Calculated properties

crystal & symmetry & case & theory & remark & result \\
\hline
GaN & #216 & in tension along [111], other stresses relaxed & RPBE & - & true tensile stress (at 1% tensile strain) 3.21 GPa; true tensile stress (at 2.5% tensile strain) 7.84 GPa; true tensile stress (at 5% tensile strain) 14.9 GPa; true tensile stress (at 7.5% tensile strain) 20.8 GPa; true tensile stress (at 10% tensile strain) 24.9 GPa; true tensile stress (at 12.5% tensile strain) 26.2 GPa \\
NbAl$_{3}$ & #139 & D022 structure, in uniaxial strain normal to (001), lateral lattice held & PBEsol & past the first instability in r2SCAN & true tensile stress (at 18% tensile strain) 29.3 GPa; true tensile stress (at 21% tensile strain) 30.5 GPa; true tensile stress (at 24% tensile strain) 31.0 GPa; true tensile stress (at 27% tensile strain) 30.8 GPa; true tensile stress (at 30% tensile strain) 30.1 GPa \\
PtSi & #62 & MnP-type structure, axes b < a < c, in tension along [100], other stresses relaxed & RPBE & in r2SCAN the structure is unstable, or nearly so, even before it's strained & true tensile stress (at 15% tensile strain) 8.36 GPa; true tensile stress (at 17.5% tensile strain) 8.19 GPa \\
Ni & #225 & in tension along [211], other stresses relaxed & r2SCAN & past the first instability in PBEsol & true tensile stress (at 10% tensile strain) 20.9 GPa; true tensile stress (at 12.5% tensile strain) 23.5 GPa; true tensile stress (at 15% tensile strain) 25.3 GPa; true tensile stress (at 17.5% tensile strain) 26.6 GPa; true tensile stress (at 20% tensile strain) 27.2 GPa; true tensile stress (at 22.5% tensile strain) 27.2 GPa \\
BN & #194 & layered hexagonal structure, in tension along [2-1-10], other stresses relaxed & rev-vdW-DF2 & past the first instability in r2SCAN+rVV10 & true tensile stress (at 25% tensile strain) 106.5 GPa; true tensile stress (at 27.5% tensile strain) 108.9 GPa; true tensile stress (at 30% tensile strain) 110.3 GPa; true tensile stress (at 31.2% tensile strain) 111.2 GPa; true tensile stress (at 32.5% tensile strain) 111.1 GPa; true tensile stress (at 35% tensile strain) 112.1 GPa \\
NiSi & Pnma & MnP-type structure, axes b < a < c, in uniaxial strain normal to (010), lateral lattice held & r2SCAN & not well converged with the k-mesh, so an early peak may not be real & true tensile stress (at 1.2% tensile strain) 2.91 GPa; true tensile stress (at 3% tensile strain) 7.12 GPa; true tensile stress (at 6% tensile strain) 13.3 GPa; true tensile stress (at 9% tensile strain) 19.0 GPa; true tensile stress (at 12% tensile strain) 23.8 GPa \\
BaTiO$_{3}$ & #99 & tetragonal perovskite structure, in tension along [101], other stresses relaxed & RPBE & in r2SCAN the structure is unstable, or nearly so, even before it's strained; the structure may change to another form before the highest stress & true tensile stress (at 1.38% tensile strain) 0.45 GPa; true tensile stress (at 1.75% tensile strain) 0.68 GPa; true tensile stress (at 2.5% tensile strain) 1.17 GPa; true tensile stress (at 3.8% tensile strain) 1.86 GPa; true tensile stress (at 4.4% tensile strain) 2.15 GPa; true tensile stress (at 5% tensile strain) 2.43 GPa \\
W & #229 & ordered substitutional alloy with Cd occupying 1/16 of the W sites, neutral W15Cd cell of symmetry Pm-3m, in tension along [100], other stresses relaxed & r2SCAN & - & true tensile stress (at 1% tensile strain) 3.60 GPa; true tensile stress (at 2.5% tensile strain) 8.52 GPa; true tensile stress (at 5% tensile strain) 15.5 GPa; true tensile stress (at 7.5% tensile strain) 20.2 GPa; true tensile stress (at 10% tensile strain) 22.6 GPa; true tensile stress (at 12.5% tensile strain) 23.6 GPa \\
Cu & #225 & ordered substitutional alloy with Rh occupying 1/16 of the Cu sites, neutral Cu15Rh cell of symmetry Im-3m, in tension along [110], other stresses relaxed & r2SCAN & - & true tensile stress (at 10% tensile strain) 4.95 GPa \\
Ru & #194 & ordered substitutional alloy with Sc occupying 1/16 of the Ru sites, neutral Ru15Sc cell of symmetry P-6m2, in tension along [0001], other stresses relaxed & RPBE & - & true tensile stress (at 13.7% tensile strain) 28.0 GPa; true tensile stress (at 15% tensile strain) 27.9 GPa; true tensile stress (at 17.5% tensile strain) 27.3 GPa \\
ZrO$_{2}$ & #137 & tetragonal structure, in tension along [110], other stresses relaxed & r2SCAN & - & true tensile stress (at 1% tensile strain) 4.26 GPa; true tensile stress (at 2.5% tensile strain) 10.5 GPa \\
GeTe & #160 & polar rhombohedral structure, in tension along [10-11], other stresses relaxed & RPBE & - & true tensile stress (at 1% tensile strain) 0.19 GPa; true tensile stress (at 2.5% tensile strain) 0.44 GPa; true tensile stress (at 5% tensile strain) 0.67 GPa; true tensile stress (at 7.5% tensile strain) 0.83 GPa; true tensile stress (at 8.8% tensile strain) 0.86 GPa; true tensile stress (at 10% tensile strain) 0.84 GPa \\
NiAl & Pm-3m & in tension along [210], other stresses relaxed & PBEsol & past the first instability in r2SCAN & true tensile stress (at 45% tensile strain) 23.5 GPa \\
Mo & #229 & ordered substitutional alloy with Se occupying 1/16 of the Mo sites, neutral Mo15Se cell of symmetry Pm-3m, in tension along [100], other stresses relaxed & RPBE & - & true tensile stress (at 13.8% tensile strain) 21.9 GPa; true tensile stress (at 15% tensile strain) 20.9 GPa \\
AlP & #216 & in tension along [110], other stresses relaxed & r2SCAN & - & true tensile stress (at 30% tensile strain) 18.8 GPa \\
CoSi & #198 & B20 structure, in tension along [110], other stresses relaxed & PBEsol & - & true tensile stress (at 1% tensile strain) 3.12 GPa; true tensile stress (at 2.5% tensile strain) 7.49 GPa; true tensile stress (at 5% tensile strain) 13.8 GPa; true tensile stress (at 7.5% tensile strain) 18.8 GPa; true tensile stress (at 10% tensile strain) 22.9 GPa; true tensile stress (at 12.5% tensile strain) 25.6 GPa \\